Simulation summary

Formula, Space group, Functional, Index of refraction at 589 nm along a principal axis tilted 39° from a, Principal refractive index at 589 nm (axis inclined 40° to c), Refractive index for 589 nm light polarised parallel to the b-axis
C12H8CoN4O2, P21/c, r2SCAN+rVV10 shifted to the HSE06 gap, 1.70, 1.98, 2.03